Simulation summary

According to PBE0, tetragonal Ag8Mg16Ga7SbTe32 [I-42m, no. 121] has a DFT-PBE0 energy gap Eg of 2.00 eV. According to r²SCAN+rVV10, the (101) orthorhombic KGaSb4 surface [Pnma, no. 62] has a surface energy of 0.6 J m⁻². At the r²SCAN+rVV10 level, tetragonal Ga4SnSb2Se [I-4, no. 82] shows a formation energy from the elements of -0.2 eV per atom. At the HSE06+D3 level, CuInTeS [Cc] shows a magnetic moment of 0.0 Bohr magnetons per atom. According to DFT-r2SCAN, a neutral Mo monovacancy in monoclinic Mo3Al8 [C2/m, no. 12] (Mo-rich) has an E_f of 2.3 eV. According to DFT-r2SCAN, tetragonal Ag8Se [I4/mmm, no. 139] has a rigidity modulus of 23 GPa and a Young's modulus E of 65 GPa. At the the study of a defect in HSE06 (with r²SCAN+rVV10's lattice and size correction) level, a Ti substitutional on Bi in monoclinic SrBi2O4 [C2/m, no. 12] shows a donor level below the CBM (HSE06) of 1.11 eV, a HSE06 defect acceptor level above the VBM of 2.67 eV and a HSE06 energy separation between the deepest defect level and the nearest band edge of 1.11 eV. At the DFT-r2SCAN level, the (010) surface of V4P3 [Cmcm] shows a work function φ of 4.4 eV. At the DFT-r2SCAN level, the (10-11) rhombohedral Hf2V3Co surface [R-3m, no. 166] (no spin) shows a surface energy of 2.7 J m⁻². According to DFT-r2SCAN, orthorhombic Pt15RuSe16 [Fmmm, no. 69] has a maximum on-site magnetic moment of 1.46 Bohr magnetons, a μ_0M_s of 0.00 T and a lowest energy among non-FM spin configurations, referenced to FM of -4 meV per magnetic atom. According to r²SCAN's bands with HSE06's correction to the gap (with spin-orbit coupling), tetragonal ordered Mg0.5Cd0.5Se [P-4m2, no. 115] (temperature: 300, carriers: electrons, doping: 19) has a calculated fundamental gap including spin–orbit effects of 2.38 eV. At the DFT-r2SCAN level, cubic MgIn3 [Pm-3m, no. 221] shows a formation energy from the elements of -0.1 eV per atom. According to DFT-r2SCAN, the (10-1) triclinic ordered BaSr0.875Ca0.125BiInO6 surface [P1, no. 1] (remark: may be polar) has a surface energy of 1.1 J m⁻². At the DFT-r2SCAN level, monoclinic HfZr5C6 [C2/m, no. 12] shows a density of 7.54 g/cm3, a formation energy ΔEcp relative to the most competing phases of 2 meV/atom, a cohesive energy (E_coh) of 7.72 eV per atom and an electronic density of states at the Fermi level N(EF) of 0.13 per eV per atom. At the DFT-r2SCAN level, the (021) orthorhombic VAs surface [Cmcm, no. 63] shows a surface energy of 1.4 J m⁻². At the DFT-r2SCAN level, the (154) orthorhombic ScTi4N6 surface [Cmcm, no. 63] shows a surface energy of 2.0 J m⁻².